Simulation summary

mBJ gives I4 Na2 Pb1 (space group Cmmm) (remark: doubtful) a hole effective mass (harmonic mean over directions) of 1.287 mₑ.
BLYP gives layered hexagonal MgMoN2 (+0.8% strain applied along the [11-20] axis) a theoretical bandgap energy of 0.7 eV.